First-principles data

- ScAuGe in F-43m, No. 216: DFT (PBE) lattice constant a 6.284 Å, density 8.419 g/cm³, mean distance to the nearest neighbour 2.721 Å
- Sr2HfPbO6 in Fm-3m, No. 225: B3LYP calculated smallest direct gap 4.574 eV